Calculated properties

Ti4MnRh3 (space group P4/mmm) was studied in PBEsol+DMFT, where its long-time d-shell moment in the paramagnet (maximum over sites) equals 0.181 Bohr magnetons, its maximum instantaneous local moment of a d shell equals 1.815 Bohr magnetons and its quasi-particle mass in units of the bare band mass equals 1.175.